First-principles data

reaction Ir(hfac)(CO)2* + O* → Ir(hfac)(CO)* + CO2* on Ir(111), hfac: hexafluoroacetylacetonate / rev-vdW-DF2 / transition-state Ir–C bond length for the bond being broken 2.42 Å / d_TS(C-O), forming bond 1.79 Å / modulus of the imaginary harmonic frequency of the transition structure on a rigid slab 367 cm^-1 / total net Bader charge of the adsorbed species in the TS geometry -1.16 e / E_ZPE(TS) − E_ZPE(IS) 0.00 eV